DFT (r2SCAN) run on Ti₂RhPtGa₂ (No. 187) finished: lowest optical-branch frequency at the BZ center (negative for an imaginary mode) = 58.42 cm^-1
DFT (r2SCAN) run on Cd₃HgS₂Se₂ (No. 25) finished: theoretical bandgap energy = 0.7 eV